Calculations on KAgMg2Cl6 (space group Pmc21, No. 26) (element: Ag, temperature: 600, vacancies: 4) with PET-MAD, by classical dynamics (remark: an upper limit) yield a log₁₀ D_tr of Ag (or upper bound) at 600 K for a vacancy fraction of 4% on its sublattice (universal-potential MD) of -6.92 cm²/s and a base-10 logarithm of the silver ion conductivity (or its upper limit) at 600 K with 4% vacancies on the silver sublattice from molecular dynamics using a universal machine-learning potential of -2.83 S/cm.